- tetragonal ordered TiTa0.5Nb0.5Ru4Al2 [I4/mmm, no. 139]: DFT (PBE) energy of mixing from TiTaRu4Al2 and TiNbRu4Al2 in the P4/mmm structure 0.028 meV/atom